Computed values

DFT (r2SCAN) predicts that hcp Ru (10-10) facet carrying one C adatom per cell (termination whose next layer down is at a depth of 0.78 Å, surface supercell area 92 Å²) has a mean interatomic distance of bonded Ru–C pairs linking added atoms and substrate of 2.04 Å.